Q: What does r2SCAN meta-GGA give for Ba₂Pd₆SbTe [C2/m]?
A: The barium 5p occupation number per atom is 6.0, the occupied Ba 5p band center relative to the Fermi level is -13.80 eV, the palladium 4d occupation number per atom is 9.5, the occupied Pd 4d band center relative to the Fermi level is -2.77 eV, the antimony 5s occupation number per atom is 1.5 and the occupied Sb 5s band center relative to the Fermi level is -10.36 eV.

Q: What does r2SCAN+rVV10 give for Bi [Cmcm]?
A: The imaginary dielectric function ε2 (interband only) at 0.5 eV is 107, the imaginary dielectric function ε2 (interband only) at 0.75 eV is 54, the imaginary dielectric function ε2 (interband only) at 1 eV is 33, the imaginary dielectric function ε2 (interband only) at 1.25 eV is 21, the imaginary dielectric function ε2 (interband only) at 1.5 eV is 15 and the imaginary dielectric function ε2 (interband only) at 2 eV is 11.

Q: What does r2SCAN+rVV10 shifted to the HSE06 gap give for C8H4F6N4Zn [P64]?
A: The refractive index for 589 nm light polarised normal to the c axis is 1.63 and the refractive index nc at 589 nm is 1.62.

Q: What does r2SCAN meta-GGA give for CoPtP [P4/nmm]?
A: The minimum cobalt–phosphorus bond distance d_min is 2.20 Å and the minimum platinum–phosphorus bond distance d_min is 2.27 Å.

Q: What does r2SCAN meta-GGA give for Zr₂Pd₉Zn [P4/mmm]?
A: The smallest palladium–palladium separation d_min is 2.76 Å, the minimum palladium–zinc bond distance d_min is 2.76 Å and the minimum zirconium–palladium bond distance d_min is 2.76 Å.

Q: What does r2SCAN shifted to the HSE06 gap give for SnP₂O₇ [P-1]?
A: The E_onset (direct absorption, α = 1/μm) is 6.97 eV, the calculated offset of the absorption onset above the band gap is 0.70 eV, the E_onset (direct absorption, α = 10/μm) is 7.32 eV, the optical absorption coefficient for vertical transitions at a wavelength of 589 nm is 0.00 per μm and the ideal PCE at 0.5 μm absorber thickness (direct transitions only) is 0.0 %.

Q: What does r2SCAN meta-GGA give for HoAgS2 [P41212] (remark: 4f levels left out)?
A: The ΔE_hull is 0.0 meV per atom and the density is 6.26 g/cc.

Task: estimate the r2SCAN meta-GGA result for CaPtGe [Imm2].
Answer: Ca 3d partial density of states at the Fermi level per eV per Ca atom 0.20, Pt 5d partial density of states at the Fermi level per eV per Pt atom 0.23, Ge 4s partial density of states at the Fermi level per eV per Ge atom 0.040 and Ge 4p partial density of states at the Fermi level per eV per Ge atom 0.41

Task: estimate the r2SCAN meta-GGA result for HfNbO₄ [P2₁/c].
Answer: mean Hf Bader volume 10.0 Å^3, mean Nb Bader volume 10.6 Å^3 and mean O Bader volume 13.3 Å^3

Task: estimate the r2SCAN meta-GGA result for TlSrTeBr [R3m].
Answer: non-SOC r2SCAN band gap 2.49 eV

Q: What does HSE06 hybrid DFT give for Na₂MnP₂O₇ [P-1]?
A: The calculated minimum direct band gap is 5.31 eV.

Q: What does r2SCAN+rVV10 give for SnSbAs [Imm2]?
A: The Sn 5s partial density of states at the Fermi level per eV per Sn atom is 0.11, the Sn 5p partial density of states at the Fermi level per eV per Sn atom is 0.19, the Sb 5s partial density of states at the Fermi level per eV per Sb atom is 0.038, the Sb 5p partial density of states at the Fermi level per eV per Sb atom is 0.25, the As 4s partial density of states at the Fermi level per eV per As atom is 0.041 and the As 4p partial density of states at the Fermi level per eV per As atom is 0.21.

Task: estimate the r2SCAN meta-GGA result for La8AgAl2 [Immm].
Answer: unscreened Drude plasma energy 2.52 eV, smallest principal Drude plasma energy ħω_p 2.30 eV, ħω of the lowest plasmon 11.14 eV, plasmonic quality factor −ε1/ε2 at 633 nm 0.49, absorptance averaged over the solar spectrum in the opaque limit 32 % and T_vis of a 10 nm film 20 %

Task: estimate the r2SCAN meta-GGA result for TiPdPt [Pnma].
Answer: formation energy -0.8 eV/atom

Task: estimate the HSE06 hybrid DFT result for LiTlFeCl₅ [C2/c].
Answer: size of the largest magnetic moment inside any iron atomic sphere 3.93 Bohr magnetons and size of the largest magnetic moment inside any chlorine atomic sphere 0.15 Bohr magnetons

Task: estimate the r2SCAN+SOC result for C₁₈H₁₀N₂O [P-1].
Answer: band gap Eg including spin-orbit coupling (r2SCAN) 1.99 eV

Task: estimate the r2SCAN+rVV10 result for Sr₃InO [C2/m].
Answer: Vzz at the In nucleus -7.07 ×10²¹ V/m², EFG asymmetry parameter η at the In site 0.64, absolute value of eQV_zz/h at the indium nucleus 132 MHz, In NQR frequency ν_NQR (highest line) 21.3 MHz, Vzz at the O nucleus -1.79 ×10²¹ V/m² and EFG asymmetry parameter η at the O site 0.64

Task: estimate the r2SCAN meta-GGA result for Pd₆AgAu₂ [C2/m].
Answer: average Bader charge of Pd 0.02 e, average Bader charge of Ag 0.23 e and average Bader charge of Au -0.17 e

Task: estimate the r2SCAN meta-GGA result for Sc₃Zr₂Al₃ [Immm].
Answer: unscreened Drude plasma energy 3.19 eV, smallest principal Drude plasma energy ħω_p 2.82 eV, ħω of the lowest plasmon 14.80 eV, plasmonic quality factor −ε1/ε2 at 633 nm 0.11, absorptance averaged over the solar spectrum in the opaque limit 42 % and T_vis of a 10 nm film 23 %

Q: What does r2SCAN meta-GGA give for LaRhCN [P4/nmm]?
A: The average Bader charge of La is 1.67 e, the average Bader charge of Rh is -0.03 e, the average Bader charge of C is -0.01 e and the average Bader charge of N is -1.63 e.

Q: What does r2SCAN meta-GGA give for PdAu₂Ga₂ [C2/m]?
A: The density of states at the Fermi level with spin-orbit coupling is 0.24 per eV per atom.

Q: What does r2SCAN+U give for CrCmO₃ [Pnma]?
A: The magnitude of the spin contribution to the chromium magnetic moment in the presence of SOC is 2.38 Bohr magnetons and the Cm-site μ_spin magnitude (incl. SO coupling) is 6.20 Bohr magnetons.

Q: What does r2SCAN+rVV10 give for NiMnTeS [R3m]?
A: The average Bader charge of Ni is -0.09 e, the average Bader charge of Mn is 1.11 e, the average Bader charge of Te is -0.08 e and the average Bader charge of S is -0.94 e.

Task: estimate the r2SCAN meta-GGA result for LaRh₂IrB [P4/mmm].
Answer: ρλ figure of merit along the worst transport axis 14.8 ×10⁻¹⁶ Ω m² and charge-current spin polarization Pj -18 %

Task: estimate the r2SCAN+rVV10 result for Tl₃PbI₅ [P2₁2₁2₁].
Answer: Vzz at the Pb nucleus -10.2 ×10²¹ V/m² and EFG asymmetry parameter η at the Pb site 0.50

Q: What does r2SCAN+U give for Ba3Ti2O6 [I4/mmm]?
A: The formation energy is -3.1 eV/atom.

Q: What does r2SCAN meta-GGA give for NbRuB [P-62m]?
A: The unscreened Drude plasma energy is 3.92 eV, the smallest principal Drude plasma energy ħω_p is 2.26 eV, the absorptance averaged over the solar spectrum in the opaque limit is 44 %, the T_vis of a 10 nm film is 14 %, the width of the hyperbolic region is 0.00 eV and the average interband contribution to Im(ε) in the 800–2500 nm range is 26.

Q: What does r2SCAN+rVV10 give for Y₂Sb [P4/nmm]?
A: The density of states at the Fermi level with spin-orbit coupling is 0.62 per eV per atom.

Task: estimate the r2SCAN meta-GGA result for Ba2Cu2Ga [Immm].
Answer: calculated electronic band gap 0.0 eV

Q: What does r2SCAN meta-GGA give for Ba3Pt7Ag2 [R-3m]?
A: The volume-normalized absorption cross section of a small nanosphere in water (400–700 nm) is 16 μm²/μm³ and the volume-normalized absorption cross section of a small nanosphere in water (700–1350 nm) is 3.6 μm²/μm³.

Q: What does r2SCAN+rVV10 give for In₂AlSb₃ [I-4m2]?
A: The ΔE_hull is 8 meV per atom, the crystal binding energy relative to isolated atoms is 3.11 eV/atom, the density is 5.26 g/cc and the DFT+SOC formation energy is -0.207 eV/atom.

Task: estimate the r2SCAN+rVV10 result for Cs₂LiInBi₂ [Ibam].
Answer: a-axis hole effective mass 0.30 m_0, c-axis hole effective mass 0.46 m_0 and effective mass of holes in the b direction 2.6 m_0